1. Cu2U3Se7 [P63]: DFT-r2SCAN electron DOS mass mde 6.9 m_0, effective density of states for electrons at T = 300 K 4.6e+20 cm⁻³, energy separation to the next conduction band of the same spin 0.00 eV, E_CBM(opposite spin) − E_CBM 0.79 eV, hole effective mass mp* 0.83 m_0, effective hole mass for density of states calculations 0.64 m_0
2. BiNbO4 [C2]: DFT-r2SCAN electron DOS mass mde 2.5 m_0, effective density of states for electrons at T = 300 K 1e+20 cm⁻³, energy difference between the first and second conduction bands 0.14 eV, hole effective mass mp* 1.3 m_0, effective hole mass for density of states calculations 1.5 m_0, VB effective density of states at 300 K 4.5e+19 cm⁻³
3. copper magnesium oxide (CuMgO2) [I41/amd]: DFT-r2SCAN electron DOS mass mde 8.6 m_0, effective density of states for electrons at T = 300 K 6.4e+20 cm⁻³, energy separation to the next conduction band of the same spin 0.00 eV, hole effective mass mp* 2.5 m_0, effective hole mass for density of states calculations 4.8 m_0, VB effective density of states at 300 K 2.6e+20 cm⁻³
4. Li4Y3AsS8 [R-3m]: DFT-r2SCAN electron DOS mass mde 1.3 m_0, effective density of states for electrons at T = 300 K 3.8e+19 cm⁻³, energy difference between the first and second conduction bands 0.49 eV, hole effective mass mp* 0.70 m_0, effective hole mass for density of states calculations 2.1 m_0, VB effective density of states at 300 K 7.8e+19 cm⁻³
5. Sr2NF [R3m]: DFT-r2SCAN electron DOS mass mde 0.36 m_0, effective density of states for electrons at T = 300 K 5.4e+18 cm⁻³, energy difference between the first and second conduction bands 2.26 eV, hole effective mass mp* 5.9 m_0, effective hole mass for density of states calculations 27 m_0, VB effective density of states at 300 K 3.5e+21 cm⁻³
6. lithium molybdenum oxide (Li2Mo4O13) [P-1]: DFT-r2SCAN electron DOS mass mde 7.6 m_0, effective density of states for electrons at T = 300 K 5.3e+20 cm⁻³, energy difference between the first and second conduction bands 0.04 eV, hole effective mass mp* 5.0 m_0, effective hole mass for density of states calculations 4.5 m_0, VB effective density of states at 300 K 2.4e+20 cm⁻³
7. Na3Cr3GeO8 [R-3m]: r2SCAN+U electron DOS mass mde 2.6 m_0, effective density of states for electrons at T = 300 K 1.1e+20 cm⁻³, energy separation to the next conduction band of the same spin 0.03 eV, hole effective mass mp* 5.5 m_0, effective hole mass for density of states calculations 6.7 m_0, VB effective density of states at 300 K 4.4e+20 cm⁻³
8. sodium nickel osmium oxide (Na2NiOsO6) [P21/c]: r2SCAN+U electron DOS mass mde 3.0 m_0, effective density of states for electrons at T = 300 K 1.3e+20 cm⁻³, energy separation to the next conduction band of the same spin 0.00 eV, hole effective mass mp* 3.3 m_0, effective hole mass for density of states calculations 5.7 m_0, VB effective density of states at 300 K 3.4e+20 cm⁻³
9. potassium thallium rhodium oxide (K3Tl2RhO6) [C2/m]: DFT-r2SCAN electron DOS mass mde 0.71 m_0, effective density of states for electrons at T = 300 K 1.5e+19 cm⁻³, energy difference between the first and second conduction bands 1.65 eV, hole effective mass mp* 4.3 m_0, effective hole mass for density of states calculations 7.3 m_0, VB effective density of states at 300 K 4.9e+20 cm⁻³
10. LuAl3C3 [P63/mmc]: DFT-r2SCAN electron DOS mass mde 0.85 m_0, effective density of states for electrons at T = 300 K 2e+19 cm⁻³, energy difference between the first and second conduction bands 0.16 eV, hole effective mass mp* 0.36 m_0, effective hole mass for density of states calculations 0.52 m_0, VB effective density of states at 300 K 9.4e+18 cm⁻³
11. Cs2CaH2F2 [I4/mmm]: DFT-r2SCAN electron DOS mass mde 1.6 m_0, effective density of states for electrons at T = 300 K 5.3e+19 cm⁻³, energy difference between the first and second conduction bands 0.12 eV, hole effective mass mp* 1.6 m_0, effective hole mass for density of states calculations 4.5 m_0, VB effective density of states at 300 K 2.4e+20 cm⁻³
12. cubic TiS2 [Fd-3m]: HSE06 with spin–orbit coupling electron DOS mass mde 0.43 m_0, effective density of states for electrons at T = 300 K 7e+18 cm⁻³, hole effective mass mp* 0.42 m_0, effective hole mass for density of states calculations 0.54 m_0, VB effective density of states at 300 K 1e+19 cm⁻³
13. TaBr2Cl2 [Immm]: r2SCAN+rVV10 electron DOS mass mde 3.4 m_0, effective density of states for electrons at T = 300 K 1.5e+20 cm⁻³, energy difference between the first and second conduction bands 0.38 eV, hole effective mass mp* 25 m_0, effective hole mass for density of states calculations 25 m_0, VB effective density of states at 300 K 3.2e+21 cm⁻³
14. Rb2LiCrBr6 [P-3m1]: r2SCAN+U+rVV10 electron DOS mass mde 5.8 m_0, effective density of states for electrons at T = 300 K 3.5e+20 cm⁻³, energy separation to the next conduction band of the same spin 0.11 eV, hole effective mass mp* 1.4 m_0, effective hole mass for density of states calculations 1.3 m_0, VB effective density of states at 300 K 3.8e+19 cm⁻³
15. thallium chromium sulfide (Tl2CrS3) [C2/c]: r2SCAN+rVV10 electron DOS mass mde 3.6 m_0, effective density of states for electrons at T = 300 K 1.7e+20 cm⁻³, energy separation to the next conduction band of the same spin 0.00 eV, hole effective mass mp* 0.75 m_0, effective hole mass for density of states calculations 0.89 m_0, VB effective density of states at 300 K 2.1e+19 cm⁻³
16. Rb3BeH5 [I4/mcm]: DFT-r2SCAN electron DOS mass mde 2.3 m_0, effective density of states for electrons at T = 300 K 8.6e+19 cm⁻³, energy difference between the first and second conduction bands 0.00 eV, hole effective mass mp* 1.1 m_0, effective hole mass for density of states calculations 1.0 m_0, VB effective density of states at 300 K 2.7e+19 cm⁻³